Computed values

[DFT-r2SCAN] Zr₂Fe₃W intermetallic [R3̄m, No. 166]: ρ_calc = 9.348 g/cm³, mean distance to the closest neighbouring atom = 2.701 Å, unit-cell parameter a = 5.104 Å, lattice parameter c = 12.61 Å, mean separation ⟨d⟩ between iron and its 6 closest neighbors = 2.557 Å
[DFT-r2SCAN] SnAu intermetallic [P6/mmm, No. 191], SL with (m, n) = (4, 4): ρ_calc = 11.37 g/cm³, mean distance to the closest neighbouring atom = 2.781 Å, unit-cell parameter a = 3.054 Å, lattice parameter c = 22.83 Å, mean separation ⟨d⟩ between tin and its 8 closest neighbors = 3.039 Å, mean separation ⟨d⟩ between gold and its 8 closest neighbors = 2.969 Å [lab value: SnAu (δ, NiAs type, P63/mmc): density = 11.74 g/cm³]